DFT results

crystal	system	method	remark	result
Ge:Se (Fd-3m, [Se] = 6.8×10²⁰ cm⁻³, 1.56% of Ge sites)	periodic array of neutral dopants, at the undoped r2SCAN lattice	r2SCAN meta-GGA	-	mean stress-free linear lattice strain 0.288 %; (Δa/a)/N_dopant 4.22 Å3
InN (P63mc) with Sn on 1.39% of the In sites (4.5×10²⁰ cm⁻³)	periodic array of neutral dopants, at the undoped r2SCAN lattice	r2SCAN meta-GGA	not checked against measurements	mean stress-free linear lattice strain 0.030 %; relative c-axis expansion expected on cell optimization 0.072 %; stress-free strain perpendicular to c 0.009 %; (Δa/a)/N_dopant 0.67 Å3
cadmium-doped InAlP2 (P-4m2) containing 3.4×10²⁰ cm⁻³ of substitutional Cd_Al (3.12% of that sublattice)	ordered alloy, periodic array of neutral dopants, at the undoped r2SCAN lattice	r2SCAN meta-GGA	not checked against measurements	mean stress-free linear lattice strain 0.115 %; relative c-axis expansion expected on cell optimization 0.126 %; stress-free strain perpendicular to c 0.109 %; (Δa/a)/N_dopant 3.37 Å3; theoretical energy gap change attributable purely to doping-induced lattice strain 0.005 eV
InAs:Pb (F-43m, [Pb] = 1.1×10²¹ cm⁻³, 6.25% of the In sublattice)	periodic array of neutral dopants, at the undoped r2SCAN+rVV10 lattice	r2SCAN meta-GGA	not checked against measurements	mean stress-free linear lattice strain 0.490 %; (Δa/a)/N_dopant 4.41 Å3; theoretical energy gap change attributable purely to doping-induced lattice strain -0.081 eV
AlP:Mg (F-43m, [Mg] = 1.5×10²¹ cm⁻³, 6.25% of the Al sublattice)	periodic array of neutral dopants, at the undoped r2SCAN lattice	r2SCAN meta-GGA	not checked against measurements	mean stress-free linear lattice strain 0.357 %; (Δa/a)/N_dopant 2.35 Å3; theoretical energy gap change attributable purely to doping-induced lattice strain 0.019 eV
4H-SiC (P63mc) with Zn on 1.56% of the Si sites (7.6×10²⁰ cm⁻³)	periodic array of neutral dopants, site beside 4 C (hexagonal), at the undoped r2SCAN lattice, site symmetry 3m	r2SCAN meta-GGA	not checked against measurements; another form is close in energy, and other methods may prefer it	mean stress-free linear lattice strain 0.119 %; relative c-axis expansion expected on cell optimization 0.148 %; stress-free strain perpendicular to c 0.105 %; (Δa/a)/N_dopant 1.58 Å3; theoretical energy gap change attributable purely to doping-induced lattice strain -0.002 eV
antimony-doped rutile GeO2 (P42/mnm), 4.17% Ge-site substitution, 1.5×10²¹ cm⁻³	periodic array of neutral dopants, at the undoped r2SCAN lattice	r2SCAN meta-GGA	not checked against measurements	mean stress-free linear lattice strain 0.688 %; relative c-axis expansion expected on cell optimization 0.838 %; stress-free strain perpendicular to c 0.613 %; (Δa/a)/N_dopant 4.61 Å3; theoretical energy gap change attributable purely to doping-induced lattice strain -0.294 eV
MgZnO2 (Pmc21) with Nb on 3.12% of the Zn sites (6.6×10²⁰ cm⁻³)	ordered alloy, periodic array of neutral dopants, at the undoped r2SCAN lattice	r2SCAN meta-GGA	not checked against measurements	mean stress-free linear lattice strain 0.207 %; relaxed-cell strain along a 0.380 %; lattice strain along b if the cell were freed 0.465 %; relative c-axis expansion expected on cell optimization -0.224 %; (Δa/a)/N_dopant 3.13 Å3; theoretical energy gap change attributable purely to doping-induced lattice strain -0.012 eV
I-substituted In2O3 (Ia-3, 2.08% of O atoms replaced, dopant density 9.5×10²⁰ cm⁻³)	periodic array of neutral dopants, at the undoped r2SCAN lattice	r2SCAN meta-GGA	not checked against measurements	mean stress-free linear lattice strain 0.916 %; (Δa/a)/N_dopant 9.60 Å3; theoretical energy gap change attributable purely to doping-induced lattice strain -0.156 eV
Cl-substituted Zn2SnO4 (P4122) (1.56% O-site substitution, [Cl] = 7.7×10²⁰ cm⁻³)	periodic array of neutral dopants, site beside 3 Zn and 1 Sn, at the undoped r2SCAN lattice	r2SCAN meta-GGA	not checked against measurements	mean stress-free linear lattice strain 0.416 %; relative c-axis expansion expected on cell optimization 0.366 %; stress-free strain perpendicular to c 0.441 %; (Δa/a)/N_dopant 5.39 Å3; theoretical energy gap change attributable purely to doping-induced lattice strain -0.050 eV
magnesium-doped GaAlAs2 (P-4m2) with [Mg_Al] = 1.4×10²¹ cm⁻³ (12.5% of that sublattice)	ordered alloy, periodic array of neutral dopants, at the undoped r2SCAN lattice	r2SCAN meta-GGA	not checked against measurements	mean stress-free linear lattice strain 0.314 %; relative c-axis expansion expected on cell optimization 0.374 %; stress-free strain perpendicular to c 0.284 %; (Δa/a)/N_dopant 2.29 Å3; theoretical energy gap change attributable purely to doping-induced lattice strain -0.032 eV
heavily doped CdTe (F-43m) with 1.56% substitution of Te by Cl ([Cl] = 2.3×10²⁰ cm⁻³)	periodic array of neutral dopants, at the undoped r2SCAN+rVV10 lattice	r2SCAN meta-GGA	not checked against measurements	mean stress-free linear lattice strain 0.043 %; (Δa/a)/N_dopant 1.89 Å3; theoretical energy gap change attributable purely to doping-induced lattice strain -0.004 eV
In2O3 (Ia-3) with F on 1.04% of the O sites (4.8×10²⁰ cm⁻³)	periodic array of neutral dopants, at the undoped r2SCAN lattice	r2SCAN meta-GGA	not checked against measurements	mean stress-free linear lattice strain 0.112 %; (Δa/a)/N_dopant 2.35 Å3; theoretical energy gap change attributable purely to doping-induced lattice strain -0.019 eV
heavily doped ZnSe (F-43m) with 3.12% substitution of Se by As ([As] = 6.9×10²⁰ cm⁻³)	periodic array of neutral dopants, at the undoped r2SCAN lattice	r2SCAN meta-GGA	not checked against measurements	mean stress-free linear lattice strain -0.014 %; (Δa/a)/N_dopant -0.20 Å3; theoretical energy gap change attributable purely to doping-induced lattice strain 0.002 eV